{"formula": "Co diffusion in the fcc Ir matrix, away from grain boundaries", "xc": "DFT-r2SCAN", "remark": "this method missed its lab check", "migration barrier of the pair of substitutional Co and a vacancy on Ir sites [eV]": 2.41}